MnRh₅ in #38 by r2SCAN -> average QTAIM charge of Mn 0.81 e, average QTAIM charge of Rh -0.16 e
Fe₂Pt₃Cu₂ in #65 by r2SCAN -> average QTAIM charge of Fe 0.76 e, average QTAIM charge of Pt -0.66 e, average QTAIM charge of Cu 0.22 e
Y₄Bi₂PSe in #10 by r2SCAN+rVV10 -> average QTAIM charge of Y 1.74 e, average QTAIM charge of Bi -1.68 e, average QTAIM charge of P -2.02 e, average QTAIM charge of Se -1.56 e
Mg₃Rh₂PdIn₃ in #189 by r2SCAN -> average QTAIM charge of Mg 1.56 e, average QTAIM charge of Rh -1.30 e, average QTAIM charge of Pd -1.99 e, average QTAIM charge of In -0.03 e